formula, space group, case, method, E_vac − EF [eV]
intermetallic HoCoNi2Be2(131) surface, "Cmmm, orthorhombic", -, r2SCAN meta-GGA, 4.07
intermetallic Er2MgIr3(102) surface, "P4/mmm, tetragonal", -, r2SCAN meta-GGA, 3.65
intermetallic ThNi4Al(100) surface, "Cmmm, orthorhombic", non-spin-polarized, r2SCAN meta-GGA, 3.87
ruthenium beryllium silicide Ru4Be3Si, "P4/mmm, tetragonal", (312) surface plane, r2SCAN meta-GGA, 4.60
TaW3, Fm-3m, (331) surface, r2SCAN meta-GGA, 4.41
scandium phosphide Sc3P, "Pnma, orthorhombic", (301) surface plane, r2SCAN meta-GGA, 3.25
Er4Ir7Ga6, Im-3m, (211) surface, r2SCAN meta-GGA, 3.75
magnesium zirconium oxide MgZr3O, "Pm-3m, cubic", (111) surface plane, r2SCAN meta-GGA, 4.15
intermetallic NbW9(10-11) surface, "R-3m, rhombohedral", -, r2SCAN meta-GGA, 4.00
indium tin telluride InSnTe2, "P4/mmm, tetragonal", (110) surface plane, r2SCAN meta-GGA, 4.38
intermetallic Rh3InSn(02-21) surface, "R-3m, rhombohedral", -, r2SCAN meta-GGA, 4.58
thorium indium oxide Th6In2O, "Fm-3m, cubic", (211) surface plane, r2SCAN meta-GGA, 3.17
intermetallic ErHf2Os3(001) surface, "P4/mmm, tetragonal", -, r2SCAN meta-GGA, 2.39
cementite-type PPd3(021) surface, -, -, r2SCAN meta-GGA, 4.90
tantalum gallium nitride Ta4Ga2N, "P4/mmm, tetragonal", (110) surface plane, r2SCAN meta-GGA, 3.78
Mo5B6, Cmmm, (131) surface, r2SCAN meta-GGA, 4.76
Cr4SSe3Zn(2-1-12) surface, "P-31m, trigonal", -, r2SCAN meta-GGA, 4.18
tantalum nickel boride TaNiB, "Pnma, orthorhombic", "(101) surface plane, non-spin-polarized", r2SCAN meta-GGA, 4.90
intermetallic PaNi2OsBe2(131) surface, "Cmmm, orthorhombic", non-spin-polarized, DFT-LDA, 4.55
zirconium tungsten silicide Zr2W3Si, "P4_332, cubic", (210) surface plane, r2SCAN meta-GGA, 4.00
intermetallic TmNi2RuBe2(131) surface, "Cmmm, orthorhombic", non-spin-polarized, DFT-LDA, 4.55
MgZr3N, Pm-3m, (221) surface, r2SCAN+rVV10, 3.76
intermetallic NbV2W7(011) surface, "P2/m, monoclinic", -, r2SCAN meta-GGA, 4.33
AlC4Ti2W2Zr(10-12) surface, "P6_3/mmc, hexagonal", -, r2SCAN meta-GGA, 3.91